crystal & symmetry & system & theory & remark & defect formation energy [eV] \\
\hline
ordered IrGa0.75Al0.25 & P4/mmm & neutral Al_Ga defect (site 2 of 2), 32-atom cell, from the pure elements & GGA-PBEsol & - & -1.02 \\
In4Ga2As3Sb3 & P1 & neutral Ga_Sb defect (next to 1 Ga and 3 In), 36-atom cell, from the pure elements & r²SCAN+D3(BJ)+SOC & doubtful: it includes the strain energy of another functional's geometry & 1.37 \\
ZrIrAs & Imm2 & neutral Zr_As defect, 24-atom cell, from the pure elements & r²SCAN & - & 1.07 \\
GeSi11 & Fmm2 & neutral V_Si defect (site 8 of 8), 36-atom cell, Ge-rich & HSE & doubtful: it includes the strain energy of another functional's geometry & 4.14 \\
PtCu5 & Cm & neutral V_Cu defect (site 4 of 5), 36-atom cell, Cu-rich & r²SCAN+SOC & doubtful: it includes the strain energy of another functional's geometry & 1.25 \\
Zr4NiCu & I422 & neutral Zr_Ni defect, 24-atom cell, from the pure elements & r²SCAN & - & 1.90 \\
Sc2AlSi2 & Immm & neutral Al vacancy, 40-atom cell, from the pure elements & HSE & doubtful: it includes the strain energy of another functional's geometry & 1.76 \\
NbMo4Pt2Cu & P-4m2 & neutral Mo_Nb defect, 32-atom cell, from the pure elements & r²SCAN+SOC & doubtful: it includes the strain energy of another functional's geometry & 0.82 \\
Y3PtPd2In3 & P31m & neutral V_Pd defect, 27-atom cell, from the pure elements & r²SCAN+SOC & doubtful: it includes the strain energy of another functional's geometry & 2.24 \\
V6Mo5Ir & Immm & neutral Ir_Mo defect (site 2 of 3), 24-atom cell, from the pure elements & GGA-PBEsol & - & -1.00 \\
ordered Ta0.375Nb0.625P & Cm & neutral P_Nb defect (site 2 of 5), 32-atom cell, from the pure elements & r²SCAN & - & 4.75 \\
Zr2IrPt3Si4 & P-4m2 & neutral Ir_Zr defect, 40-atom cell, from the pure elements & HSE & doubtful: it includes the strain energy of another functional's geometry & 4.50 \\
CsRbAuP & P21/m & neutral H_i defect, 32-atom cell, from the pure elements & HSE & doubtful: it includes the strain energy of another functional's geometry & 0.94 \\
LaSc2NO2 & P-3m1 & neutral Sc vacancy, 24-atom cell, from the pure elements & PET-OMat-S (machine-learned potential) & - & 3.69 \\
MgCd5Te6 & P-4m2 & neutral Mg_Cd defect (site 1 of 3), 24-atom cell, from the pure elements & HSE & doubtful: it includes the strain energy of another functional's geometry & -0.89 \\
Ga6P3As2Sb & Pmm2 & neutral V_Ga defect (site 3 of 6), 24-atom cell, from the pure elements & GGA-PBEsol & doubtful & 3.79 \\